DFT results

formula  theory  remark  result
Bi(0001) [R-3m] on Ca4P2O(101) [I4/mmm]  r2SCAN+rVV10 with HSE06 band edges  this method failed a lab check: a barrier's change between two metals on one substrate  ΦBn 1.11 eV; ΦBp 0.93 eV
Ni2Ge on AlGaAs2(110)  r2SCAN with HSE06 band edges  this method failed a lab check: a barrier's change between two contacts on one III–V crystal; this method failed a lab check: a barrier's change between two nitrides or other such compounds on Si or Ge  ΦBn 0.78 eV; ΦBp 0.96 eV
Mg2La/InGaP2(001) Schottky contact  r2SCAN with HSE06 band edges  this method failed its lab check  ΦBn 0.45 eV; ΦBp 1.28 eV
Ni5Ga3 on 3C-SiC(001)  r2SCAN with HSE06 band edges  this method failed its lab check  ΦBn 0.73 eV; ΦBp 1.49 eV
Bi(0001) on YTaO4(−111) (M′-fergusonite structure)  r2SCAN+rVV10 with HSE06 band edges  -  ΦBn 1.76 eV
film of In(101) on zircon-type YVO4(110)  r2SCAN+rVV10 with HSE06 band edges  -  ΦBn 0.29 eV
Rh2Ge/c-BN(001) Schottky contact  r2SCAN with HSE06 band edges  this method failed its lab check  ΦBn 3.71 eV; ΦBp 2.07 eV
Cr3Ge on Ge(110)  r2SCAN with HSE06 band edges  -  ΦBn 0.53 eV; ΦBp 0.12 eV